BEEF-vdW gives a neutral nitrogen vacancy (site 4 of 4) in TiW$_{4}$CN$_{4}$ in Amm2, #38 (supercell size: 50 atoms, reference: pure elements) (remark: doubtful: it includes the strain energy of another functional's geometry) an E$_{form}$ of 3.30 eV.
HISS gives a neutral germanium-on-platinum antisite in Ca$_{2}$PtGe$_{2}$ in C2/m, #12 (simulation box of 30 atoms) an electronic density of states near the Fermi level (within about 0.4 eV) of 0.266 states/eV per atom.
PET-OMat-S (machine-learned potential) predicts that gallium at the aluminum position in AlBP$_{2}$ in Pmn2$_{1}$, #31 (1 out of 8) has a substitution energy of 0.35 eV.
HISS gives Mo$_{5}$Ge$_{3}$C in P6$_{3}$/mcm, #193 an electronic density of states near the Fermi level (within about 0.4 eV) of 0.456 states/eV per atom.
r2SCAN+D3(BJ) gives a sheet of copper(III) fluoride (CuF$_{3}$) in C2/m, #12 (2L) an energy of cleavage of 0.22 J/m2.
r²SCAN gives In$_{5}$Sn$_{3}$ in P4/mmm, #123 an electronic density of states near the Fermi level (within about 0.4 eV) of 0.446 states/eV per atom.
r²SCAN predicts that the (10-10) surface of Zr2VFe3 in P63/mmc (4.3 Å film) (remark: doubtful) has a mean nearest-neighbour (NN) spacing of 2.560 Å, a slab thickness between the outermost nuclei of 2.903 Å and a shortest interatomic distance of 2.383 Å.
SevenNet-l3i5 (machine-learned potential) predicts that indium at the cadmium position in Ca$_{2}$CdBi$_{2}$ in Cmc2$_{1}$, #36 (1 out of 6) has a substitution energy of 0.13 eV.
r²SCAN predicts that Sn$_{2}$Si$_{6}$C$_{2}$Ge$_{5}$P in P1, #1 (near pair) has an electronic density of states near the Fermi level (within about 0.4 eV) of 0.145 states/eV per atom.
HSE06 gives lithium niobite (LiNbO$_{2}$) in P6$_{3}$/mmc, #194 a theoretical maximum gap around the Fermi energy of 2.453 eV and a theoretical highest occupied to lowest unoccupied eigenvalue gap of 2.453 eV.
MACE-MPA-0 (machine-learned potential) gives a neutral tantalum vacancy in Ta$_{2}$NbMoCo$_{12}$ in C2, #5 (supercell size: 32 atoms, reference: pure elements) an E$_{form}$ of 3.93 eV.
PBEsol predicts that arsenic at the selenium position (site 2 of 3) in ordered BaSe$_{1.5}$S$_{0.5}$ in P1, #1 (1 out of 18) has a total magnetization of the cell of 1 μ_B and a highest spin moment of any atom of 0.236 μ_B.
WC gives a neutral indium-on-gallium antisite (site 1 of 5) in InGa$_{7}$P$_{2}$As$_{6}$ in Cmm2, #35 (supercell size: 32 atoms, reference: pure elements) (remark: doubtful: it includes the strain energy of another functional's geometry) an E$_{form}$ of 0.41 eV.
HSE06 predicts that a neutral antimony vacancy in RbSbO$_{2}$ in C2/c, #15 (simulation box of 32 atoms) has a theoretical maximum gap around the Fermi energy of 1.692 eV, a theoretical highest occupied to lowest unoccupied eigenvalue gap of 1.692 eV, a total magnetization of the cell of 1 μ_B and a highest spin moment of any atom of 0.208 μ_B.
vdW-DF2 gives LaYCd$_{6}$ in P4/mmm, #123 an average volume per atom of 26.5 A^3/atom.
PBEsol gives a (110) film of Y2PtIn (about 10 Å thick (on the ordered crystal's own axes), with Ga for the outermost In) a mean nearest-neighbour (NN) spacing of 2.902 Å, a thickness excluding van der Waals radii of 7.473 Å and a distance from a substituent to the closest unsubstituted atom of the slab of 3.084 Å.
HSE06 gives a neutral N vacancy in Ti4BN2 in Cmcm (42-atom cell, from the pure elements) (remark: doubtful: it includes the strain energy of another functional's geometry) an E$_{form}$ of 4.31 eV.
optB88-vdW predicts that the (001) facet of tantalum diarsenide (TaAs$_{2}$) in I4/mmm, #139 (8.5 Å thin film) (remark: doubtful: it includes the strain energy of another functional's geometry) has a surface energy per unit area of 0.51 J/m2.
PBEsol gives a neutral silver-on-aluminum antisite (site 1 of 2) in Ag$_{3}$Al$_{4}$ in R3, #146 (Al-rich case, periodic cell with 28 atoms) an E$_{form}$ of -0.02 eV.
PBEsol predicts that RuC2 in Pmmn has an electronic density of states near the Fermi level (within about 0.4 eV) of 0.510 states/eV per atom, a Voigt–Reuss–Hill shear modulus of 105.5 GPa, a polycrystalline Young's modulus (Hill) of 270.9 GPa, a polycrystalline Poisson's ratio ν (Hill average) of 0.284, a longitudinal acoustic velocity (polycrystalline average) of 6.827 km s⁻¹ and an aggregate shear-wave velocity V$_{S}$ of 3.747 km s⁻¹.
r2SCAN+SOC predicts that HfZrCN in P3m1, #156 (remark: doubtful: it includes the strain energy of another functional's geometry) has a formation enthalpy of -1.55 eV atom⁻¹.
HSE03 gives CuCd$_{2}$GaS$_{4}$(010) surface in Cm, #8 (9.7 Å thin film) a theoretical band gap of 1.75 eV.
PBEsol gives Mg$_{2}$Pd$_{4}$AuBi in R-3m, #166 an electronic density of states near the Fermi level (within about 0.2 eV) of 0.398 states/eV per atom, an elastic stiffness coefficient c$_{11}$ of 183.4 GPa, an elastic stiffness coefficient c$_{12}$ of 105.4 GPa, an elastic stiffness coefficient c$_{13}$ of 93.93 GPa, an elastic stiffness coefficient c$_{33}$ of 160.7 GPa and an elastic stiffness coefficient c$_{44}$ of 21.85 GPa.
HSE06 predicts that the (001) surface of YNi2Zn in Pmma (13.0 Å film) has a workfunction of 3.43 eV.